Computed values

B at the Mo/TiN coincidence phase boundary, (110) plane of Mo against the Ti-terminated (111) plane of TiN (one solute atom per 0.98 nm², matched at 14:13 surface cells, rotated by 0.8°, TiN strained by 0.2% and -2.7%) was studied in r2SCAN meta-GGA (remark: this method missed its lab check; an idealized interface, with no sites tried inside the TiN), where its Rice-Wang change in the work of separation per solute atom (negative if embrittling) (solute on the Mo fracture surface) equals 0.17 eV and its change in the work of separation per area (solute on the Mo fracture surface) equals 0.03 J/m².
An O atom (bonded to 2 In and 1 Ga; 2.87 Å from the defect) at an O vacancy holding one H (charge +1; as H on metal; the missing O was bonded to 2 In and 2 Zn; nearest metals Zn at 2.0 Å, In at 2.1 Å, In at 2.4 Å, Zn at 2.6 Å and Zn at 3.1 Å) in amorphous mixed oxide of indium, gallium and zinc in the atomic proportions 3:1:1 was studied in r2SCAN meta-GGA (remark: not checked against measurements; a learned potential made the glass; without the cell's charged background, about 0.2 eV higher per unit of positive charge; with the core hole its sign may differ), where its initial-state O 1s binding-energy shift (relative to its element's mean in the defect-free film) equals -0.04 eV and its initial-state O 1s binding-energy shift (relative to the same atom without the defect) equals -0.01 eV.